1. SiH2I2* → SiH2I* + I* over Ni-terminated δ-phase Ni2Si(100) (setting b < a < c) carrying 22.9 Ni atoms nm⁻², slab cell with a surface area of 1.05 nm²: r2SCAN+rVV10//rev-vdW-DF2 (remark: not checked against measurements; may include the slab's own magnetism; it may split as it lands; an adsorbed state may be short-lived) reaction energy at infinite separation of the adsorbed species -2.74 eV
2. 4H-SiC in P63mc, gallium-gallium pair (Ga_Si–Ga_Si), 4H polytype, charge -1, spin 1/2, on the hexagonal site of Si and the hexagonal site of Si, about Cs symmetry, nucleus: Ga with 4 C at 1.98 to 2.03 Å, part of the defect, 2.01 Å from the atom with the most spin, mean of 2 alike: r2SCAN on HSE06 geometries ⁶⁹Ga quadrupole coupling constant 24.3 MHz, N↑ − N↓ in the atom's Voronoi cell 0.025 electrons
3. ordered GeSe0.25S0.75 in P-1, tellurium on the sulfur site (Te_S), ordered-alloy cell, site 2i, Ge coordination number 3, mean interatomic distance to these Ge atoms 2.43 Å: DD-RSH-CAM stable dopant charge state q (the only one) 0.00 e
4. adsorbed Ag monomer on fully F-capped Si(111) (one F per topmost Si): r2SCAN+rVV10 (remark: may depend on the cell and k-mesh; an idealized termination) nearest-neighbor F distance at the lowest-energy site 2.57 angstrom, height above the topmost atom of the clean surface at the most stable adsorption site -0.01 angstrom, Bader charge q in the most favorable site 0.38 e, absolute value of the Hirshfeld-projected spin moment on the adatom, most stable site 0.15 Bohr magnetons
5. gaseous MoF4(NH2), name: amidotetrafluoromolybdenum: G0W0@ωB97X-D3(BJ)//ωB97X-D3(BJ) (remark: not checked against measurements) ionization energy of occupied level 13, counted from the highest, degenerate levels grouped 35.3 eV, ionization energy of occupied level 14, counted from the highest, degenerate levels grouped 36.1 eV, ionization energy of occupied level 15, counted from the highest, degenerate levels grouped 36.9 eV
6. ordered Ga0.875Al0.125As in F-43m, yttrium on the gallium site (Y_Ga), ordered alloy, Wyckoff 24g, coordinated by 4 As at an average 2.46 Å, chemical potentials set to the elemental phases (all Δμ = 0): HSE06 (remark: a hybrid suits this metal reservoir poorly; not checked against measurements) midgap formation energy -0.30 eV, favoured charge state with the Fermi energy at the middle of the band gap 0.00 e, formation energy at the VBM for charge state 0 -0.30 eV
7. antiferrodistortive SrTiO3, gold on the titanium site (Au_Ti), charge -3, atom: Ti with 6 O at 1.75 to 2.10 Å, 4.6 Å from the defect: r2SCAN ΔSCF (remark: such values missed their lab check, which had only other elements; less sure, as charge may have moved towards the hole) Ti 2p core-level binding energy shift from the defect-free crystal -0.53 eV, screening contribution to the Ti 2p binding-energy shift with respect to the pristine crystal 0.20 eV
8. GaAs, tungsten on the gallium site (W_Ga), charge -1, atom: As with 1 W at 2.43 Å and 3 Ga at 2.46 Å, 2.4 Å from the defect: PBEsol ΔSCF on r2SCAN geometries (remark: such values missed their lab check; one k-point can split like atoms by about 0.3 eV) As 3d core-level binding energy shift from the defect-free crystal -0.50 eV
9. missing Ga atom near the Al2O3/Ga-terminated GaAs(001) interface, 0.8 Å deep in GaAs, measured from interface 1 (upper cation-terminated (001) face of GaAs against Al2O3), 2 As + 2 O neighbours: TASK (remark: one site in one model; shallow levels aren't counted) q(EF = E_VBM), GaAs -1 e, stable charge state for the Fermi level at the GaAs conduction band minimum -3 e
10. HfZrO4 in P-1, La on Zr's site, an ordered alloy: HSE06 off-center displacement of La (charge state +1) 0.15 angstrom
11. aqueous conversion of [Ti(C2O4)(H2O)4]⁺ (octahedral, doublet, ligand bound by 2 carboxyl O) to [Ti(C2HO4)(OH)(H2O)4]⁺ (octahedral, doublet, ligand bound by 1 carboxyl O, protonated at carboxyl O), balanced by liquid water; ligand, in any protonation state: oxalate: ωB97M-V/SMD//B3LYP-D4 with no outer waters (remark: not checked against measurements) ΔG⦵ at 25 °C 29.2 kJ mol⁻¹
12. Sc(Me-amd)3 adsorbed on Al/Sc-terminated Al3Sc(111) precovered with 10.3 Sc per nm², 2.03 nm² cell, Me-amd: N,N'-dimethylacetamidinate: RPBE//rev-vdW-DF2 (remark: the same calculation in rev-vdW-DF2 missed its lab check on clean surfaces; the surface itself rearranges) E_ads (negative if bound) -2.38 eV, adsorption energy relative to that on the clean surface (positive = destabilized) -2.62 eV
13. monoclinic ZrO2 in P21/c, calcium-hydrogen pair (Ca_Zr–H_i), charge 0, spin 1/2, about C1 symmetry, nucleus: O with 1 H at 1.83 Å, 2 Zr at 2.02 to 2.09 Å and 1 Ca at 2.25 Å, 2.77 Å from the atom with the most spin: PBEsol on HSE06 geometries (remark: this charge is never the stable one) isotropic ¹⁷O hyperfine constant A_iso -2.69 MHz, anisotropic part b of the ¹⁷O hyperfine interaction (A∥ = a_iso + 2b) -4.11 MHz, oxygen-17 quadrupole coupling constant (QCC) 1.50 MHz, N↑ − N↓ in the atom's Voronoi cell 0.025 electrons
14. an extra H atom in amorphous Ru72B28, in one cell, at the most stable site, with nearby atoms Ru 1.88, Ru 1.91, Ru 1.91, Ru 1.97, Ru 2.29 Å away: r2SCAN (remark: a learned potential made the glass) Bader effective charge of H -0.19 e, approximate volume change per added H atom 2.0 Å3, maximum host-atom displacement (Ru atom) 0.18 angstrom
15. bixbyite In2O3 in Ia-3, Sn on In's site next to a vacancy of In, on the In site with 6 O neighbours at a mean 2.18 Å and the In site with 6 O neighbours at a mean 2.19 Å, net spin 1 μB at charge -1 and 0 μB at charge -2, in a metastable form at charge -2: r2SCAN (remark: one charge is never the lowest (negative U)) configuration coordinate displacement ΔQ for the -1/-2 transition 1.80 amu^½ Å, maximum displacement of any atom between the q = -1 and q = -2 geometries 0.09 angstrom
16. GaN, iron-lithium pair (Fe_Ga–Li_i), charge 0, spin 2, about Cs symmetry, nucleus: Ga with 4 N at 1.91 to 1.96 Å, 3.15 Å from the atom with the most spin, mean of 2 alike: DD-PBE0 on HSE06 geometries (remark: the isotropic part lacks core polarization) isotropic hf interaction constant a of ⁶⁹Ga 11.1 MHz, b(⁶⁹Ga) (axial hf term, A∥ = a + 2b) 0.99 MHz